a fit to the RPA's screening (on r²SCAN's bands) run on monoclinic B2F6Te (C2, #5) finished: screening parameter = 1.09 Å⁻¹
a fit to the RPA's screening (on r²SCAN's bands) run on triclinic SiTe3Y (P-1, #2) finished: screening parameter = 1.17 Å⁻¹
a fit to the RPA's screening (on r²SCAN's bands) run on rhombohedral AlB2BiO6 (R-3, #148) finished: screening parameter = 1.43 Å⁻¹
a fit to the RPA's screening (on r²SCAN's bands) run on orthorhombic AgFO2Ti (Ima2, #46) finished: screening parameter = 1.45 Å⁻¹
a fit to the RPA's screening (on r²SCAN's bands) run on triclinic Al5V5O20·H2O (P1, #1) finished: screening parameter = 1.15 Å⁻¹
a fit to the RPA's screening (on r²SCAN's bands) run on triclinic AgAl13Na2Te20 (P1, #1) finished: screening parameter = 1.12 Å⁻¹
a fit to the RPA's screening (on r²SCAN's bands) run on monoclinic BaN9PSi5 (Cm, #8) finished: screening parameter = 1.41 Å⁻¹
a fit to the RPA's screening (on r²SCAN's bands) run on triclinic BLaN2 (P-1, #2) finished: screening parameter = 1.41 Å⁻¹
a fit to the RPA's screening (on r²SCAN's bands) run on tetragonal Ba9Hg2Te9 (I4/mmm, #139) finished: screening parameter = 1.13 Å⁻¹
a fit to the RPA's screening (on r²SCAN's bands) run on tetragonal Ag8Be5Ge4Li2S20Si (I-4, #82) finished: screening parameter = 1.27 Å⁻¹
a fit to the RPA's screening (on r²SCAN's bands) run on hexagonal AlP (aluminum monophosphide) (P6cc, #184) finished: screening parameter = 1.11 Å⁻¹
a fit to the RPA's screening (on r²SCAN's bands) run on rhombohedral InO14P2Sb3 (R-3m, #166) finished: screening parameter = 1.38 Å⁻¹
a fit to the RPA's screening (on r²SCAN's bands) run on triclinic Mg2V2O7 (magnesium pyrovanadate) (P-1, #2) finished: screening parameter = 1.35 Å⁻¹
a fit to the RPA's screening (on r²SCAN's bands) run on tetragonal BeSb2Si (I-42d, #122) finished: screening parameter = 1.19 Å⁻¹
a fit to the RPA's screening (on r²SCAN's bands) run on monoclinic F6Na3Tl (P21/c, #14) finished: screening parameter = 1.37 Å⁻¹
a fit to the RPA's screening (on r²SCAN's bands) run on berlinite (aluminium orthophosphate) finished: screening parameter = 1.40 Å⁻¹